formula & space group & system & theory & remark & result \\
\hline
bare Ir(111) & - & ordered monolayer of the carboxylic acid C19H38O2 (R-COOH → RCOO* + ½ H2, R = octadecyl), 3.93 molecules per nm², 1 per cell & rev-vdW-DF2 & this kind of calculation missed its lab check; such tilts were far too large & tail-group tilt (from surface normal) 46 ° \\
one Fe atom on free-standing monolayer 1H-MoSe2 with one Mo vacancy & - & - & rev-vdW-DF2 on r2SCAN+rVV10 geometries & the same calculation in r2SCAN+rVV10 missed its lab check & adsorption energy at the most stable site, relative to the isolated atom (positive = bound) 8.49 eV; energy of the most strongly bound site measured from the adatom state on the pristine sheet -6.63 eV \\
Mo & Im-3m & Cu solute substituting for Mo at the edge dislocation with Burgers vector 1/2⟨111⟩, 1/2⟨111⟩(110) slip system, dislocation line along ⟨112⟩, one defect every 7.7 Å along the dislocation & GGA-PBEsol & - & dNN(Cu) in the bulk 2.72 angstrom; Lowdin charge of Cu, bulk 0.59 e \\
WSi₂ (tungsten silicide) & I4/mmm & freestanding 1.14 nm (110) film, 5 monolayers & RPBE on rescaled r2SCAN geometries & this method missed its lab check on elements' work functions & work function Φ 4.15 eV \\
InP (indium phosphide) & F-43m & stretched along [111], otherwise unconstrained & r²SCAN & not checked against measurements & engineering strain at the peak of the tensile stress–strain curve 16.4 % \\
bare cubic TaN(100), distorted & - & reaction H2 → H* + H* (on the surface's metal atoms), 1.54 nm² surface unit cell & r2SCAN+rVV10 & a structure isn't fully relaxed; the ideal slab's distortion is peculiar to this cell & net Bader charge of the reacting Ta atom at the TS 1.81 e \\
the gas-phase reaction ZrMe4 + NH3 → ZrMe3(NH2) + CH4 & - & - & ωB97M-V//PBE0-D3(BJ) & not checked against measurements & ΔH(298 K) of reaction -114.6 kJ/mol; Gibbs energy change on reaction at 298 K and 1 bar -117 kJ/mol; Gibbs energy change on reaction at 500 K and 1 bar -119 kJ/mol; Gibbs energy change on reaction at 700 K and 1 bar -121 kJ/mol \\
pristine Ge(100) with tilted dimers in a p(2×2) arrangement & - & SiH4 adsorbed, 1.28 nm² surface unit cell & transition-state theory on rev-vdW-DF2//r2SCAN+rVV10 & this method missed its lab check on desorption & Arrhenius desorption activation energy of the intact molecule at 250 °C 0.19 eV; common logarithm of k_des in s⁻¹ for the molecularly adsorbed species leaving intact at 150 °C 12.1; common logarithm of k_des in s⁻¹ for the molecularly adsorbed species leaving intact at 250 °C 12.5; common logarithm of k_des in s⁻¹ for the molecularly adsorbed species leaving intact at 350 °C 12.8; common logarithm of k_des in s⁻¹ for the molecularly adsorbed species leaving intact at 450 °C 13.0 \\
gas-phase reaction Si(CH3)3(OCH3) + Si(OH)(OSiH3)3 → Si(CH3)3(OSi(OSiH3)3) + CH3OH & - & second reactant: a molecular model of a lone silanol; surface modeled: silica & ωB97X-D3(BJ) & - & reaction entropy change ΔS at 298 K and a pressure of 1 bar -36.0 J/(mol K); ZPE contribution to the enthalpy of reaction 2.1 kJ/mol \\
Cl substituting for Si at the coincidence interface of Si-terminated NiSi2(111) with Ti-terminated TiN(111) & - & solute replacing Si, d = 2.7 Å from the interface plane, solute density 1/0.88 nm⁻², coincidence cell 7:12, twist 10.9°, ε(TiN) = -2.8%, -2.8% & r²SCAN & not checked against measurements; an idealized interface, with no sites tried inside the TiN; the solute relaxes over 1 Å off that site & ΔE_seg from a substitutional site in bulk NiSi₂ (negative = attractive) -0.78 eV \\
t-phase Hf₀.₅Zr₀.₅O₂ (P42/nmc) with 6.25% Ba (cation-site basis) and 3.12% compensating O vacancies (O-site basis) & - & σ = 0, single SQS configuration, Hf₁₅Zr₁₅Ba₂O₆₂ & HSE & not checked against measurements; the tetragonal cell is distorted, and is tetragonal only on average & calculated Eg (counting any defect levels) 5.6 eV \\
α-cristobalite SiO₂(101) slab bearing 4.9 single silanols (≡Si-OH) per square nanometer of surface & - & band of the Si-O stretch of OH bonded to Si (mixed with the motion of the slab's own bonds; bend of OH bonded to Si; the higher in wavenumber of 2 such; one mode per cell), 1.6 nm² supercell & HSE06-D3(BJ) & such values missed their lab check in r2SCAN+rVV10 & ν̃_harm 961 cm-1 \\
Co native oxide surface model: wurtzite CoO(0001), 5.7 OH/nm², all bridging & - & aniline adsorbed, 1.40 nm² surface unit cell & r2SCAN+rVV10 & includes a rearrangement of the surface & minimum N(molecule)–Co(surface) distance 2.07 angstrom; minimum H(molecule)–O(surface) distance 1.69 angstrom; relative lengthening of the molecule's most elongated N-H bond upon adsorption 4 %; net Bader charge of the adsorbed molecule 0.07 e \\
Sc(N(CH3)2)3 adsorbed on Sc/Si-terminated ScSi(010) (axes c < a < b) & - & - & rev-vdW-DF2 & the program warned about an electronic state & shortest Sc–Si bond length between adsorbate and surface 2.63 angstrom; d_min(Sc_ads-Sc_surf) 3.05 angstrom; shortest N–Sc bond length between adsorbate and surface 2.28 angstrom; longest Sc-N bond length in the adsorbate 2.21 angstrom; longest C-N bond length in the adsorbate 1.47 angstrom; adsorbate Sc–C bond length 2.70 angstrom \\
solid Ir(acac)3 & - & molecular crystal, space group P21/c, 4 formula units per primitive cell, hypothetical packing copied from the Cr analogue & r2SCAN-D4//rev-vdW-DF2 & the same calculation in rev-vdW-DF2 missed its lab check on differences between like compounds; melting and decomposition are ignored; this method overstates metal-organics' vapor pressures, on average over tenfold & log10 of the vapor pressure in Pa at 25 °C -4.1; log10 of the vapor pressure in Pa at 125 °C 1.6; log10 of the vapor pressure in Pa at 175 °C 3.5; log10 of the vapor pressure in Pa at 225 °C 5.0; sublimation point at 1 Torr 410 K \\
B-F bond rupture in [B(OH)F₂-F]⁻ by H₃O⁺ attack (aqueous acid hydrolysis) & - & dissociative route in 1 M etchant with 3 extra explicit solvent waters & ωB97M-V/SMD//B3LYP-D4 & this method missed its lab check; rough, as its top isn't a saddle & gas-phase electronic energy component of the Gibbs free energy of activation at 25 °C -458.1 kJ/mol; continuum solvation term of the activation Gibbs energy ΔG‡ at 25 °C 478.1 kJ/mol; ΔZPE‡ at 25 °C 3.0 kJ/mol; ΔH_therm contribution to ΔG‡(25 °C) -0.4 kJ/mol; activation entropy term −TΔS‡ at 25 °C 50.2 kJ/mol \\
aqueous-phase silicon–nitrogen bond hydrolysis assisted by H₃PO₄ in silicon nitride modeled as the SiF₃-NHSiH₃ cluster & - & microsolvated by 3 extra waters, 1 mol/L etchant, associative route & ωB97M-V/C-PCM//B3LYP-D4 & this method missed its lab check; the change with temperature is unreliable; ωB97M-V's Si-N barriers are far below those from measured etch rates & log10 of the Eyring rate constant per bond (s⁻¹) at 80 °C and 1 M etchant 3.1; log10 of the Eyring rate constant per bond (s⁻¹) at 160 °C and 1 M etchant 2.8 \\
gas-phase RuF₃(OH) fragmenting into RuF₂(OH) and atomic fluorine & - & - & r2SCAN-D4//ωB97X-D3(BJ) & not checked against measurements; a ground state's spin is unsure & bond dissociation energy at 0 K 3.94 eV \\
wurtzite Al0.75Sc0.25N with Ga on 33.3% of the cation sites & - & stress-free, one quasi-random Al20Ga16Sc12N48 cell & GGA-PBEsol & the same calculation in r2SCAN+rVV10 missed its lab check & electromechanical coupling coefficient k_t² 11.1 % \\
gaseous Rh(SiH3)(CO) & - & name: carbonyl(silyl)rhodium & r2SCAN-D4//ωB97X-D3(BJ) & not checked against measurements & vertical ionization energy 8.20 eV; adiabatic ionization potential 7.91 eV; electron affinity at the fixed neutral geometry 0.81 eV; adiabatic electron affinity (EA_a) 1.28 eV; vertical electron detachment energy of the anion 2.65 eV \\
one Ge dopant at a first-layer Rh lattice site of the Rh(111) slab & - & - & rev-vdW-DF2 & - & Ge height above the topmost atoms of the clean surface 0.05 angstrom; off-centre displacement of the germanium atom 0.05 angstrom; d_min(Ge–Rh) 2.69 angstrom; Ge Bader charge 0.34 e; maximum host-atom displacement 0.02 angstrom \\
the product complex of the gas-phase ligand exchange SnCl2 + Al(CH3)3 → Sn(CH3)Cl + Al(CH3)2Cl & - & singlet & ωB97X-D3(BJ) & - & r(Sn–Cl) of the scissile bond 2.60 angstrom; Mayer bond order (MBO) of the Sn–Cl bond cleaved during the reaction 0.50; r(Al–C) of the scissile bond 4.03 angstrom; Mayer bond order (MBO) of the Al–C bond cleaved during the reaction 0.00; r(Sn–C) for the bond made in the reaction 2.16 angstrom; MBO of the Sn–C bond that forms in the reaction 1.07 \\
gas-phase dissociation GaCl2(NEt2)⁻ → GaCl(NEt2)⁻ + Cl & - & - & ωB97M-V//ωB97X-D3(BJ) & not checked against measurements & energy of dissociation at 0 K 3.13 eV \\
diamond cubic Si & Fd-3m & interstitial Sc, net spin 1 μB at charge +2 and 2 μB at charge +1 & r²SCAN & the spin is unsure & generalized coordinate change ΔQ, charge states +2/+1 0.81 amu^½ Å; ΔR_max between charge states +2 and +1 0.06 angstrom \\